GeSSe, two-dimensional crystal / PBE (remark: doubtful) / VBM depth below vacuum: 6.28 eV
WSSe, two-dimensional crystal / PBE (remark: doubtful) / VBM depth below vacuum: 5.77 eV
Sn2PtSSe5, two-dimensional crystal, biaxial strain ε_∥ = +3% / PBE (remark: doubtful) / VBM depth below vacuum: 5.89 eV
ZrSSe, two-dimensional crystal / PBEsol (remark: doubtful) / VBM depth below vacuum: 5.80 eV
Sb2S3 (antimony(III) sulfide), two-dimensional crystal / HSE06 / VBM depth below vacuum: 5.73 eV
PtSSe, two-dimensional crystal / PBE (remark: doubtful) / VBM depth below vacuum: 6.34 eV
CdI2, sheet / PBE / VBM depth below vacuum: 6.52 eV
BiSbS3, two-dimensional crystal, biaxial strain ε_∥ = +2.4% / HSE06@PBE (remark: doubtful) / VBM depth below vacuum: 6.49 eV
Sn2SSe, two-dimensional crystal / PBE / VBM depth below vacuum: 4.25 eV
MoS2 (molybdenum(IV) sulfide), two-dimensional crystal, biaxial strain ε_∥ = +1.2% / HSE06@PBE / VBM depth below vacuum: 6.05 eV
GeSe, sheet / PBEsol / VBM depth below vacuum: 4.28 eV
PbS (lead sulphide), two-dimensional crystal / PBE / VBM depth below vacuum: 4.49 eV
WMo3SSe7, two-dimensional crystal, biaxial strain ε_∥ = -1% / r2SCAN (remark: doubtful) / VBM depth below vacuum: 5.59 eV
SnO (stannous oxide), two-dimensional crystal, biaxial strain ε_∥ = -1% / PBEsol / VBM depth below vacuum: 5.59 eV
Bi2S3 (bismuth trisulfide), two-dimensional crystal, uniaxially strained by +3% along a shortest lattice vector / LDA / VBM depth below vacuum: 6.44 eV
Sb2Se2Te, sheet / HSE06 (remark: doubtful) / VBM depth below vacuum: 5.35 eV
VSeTe, two-dimensional crystal / PBE (remark: doubtful) / VBM depth below vacuum: 4.86 eV
tungsten molybdenum selenide W3MoSe8, two-dimensional crystal, lattice parameters set to W3MoS8 values / PBEsol / VBM depth below vacuum: 5.06 eV
BiOI (bismuthyl iodide), two-dimensional crystal, uniaxially strained by +1% along a shortest lattice vector / PBE / VBM depth below vacuum: 6.21 eV
Mo2SSe3, sheet / HSE06 (remark: doubtful) / VBM depth below vacuum: 5.72 eV
PbPSe3, sheet / BLYP / VBM depth below vacuum: 5.58 eV
tin zinc oxide Sn2ZnO3, two-dimensional crystal, biaxial strain ε_∥ = +4% / vdW-DF-C09 (remark: doubtful: it relaxed to a cell whose proportions differ from the given one's by over 8%) / VBM depth below vacuum: 4.95 eV
Sb2Te2Se, two-dimensional crystal / r2SCAN+D4 / VBM depth below vacuum: 5.09 eV
WSeTe, sheet / PBEsol (remark: doubtful) / VBM depth below vacuum: 4.67 eV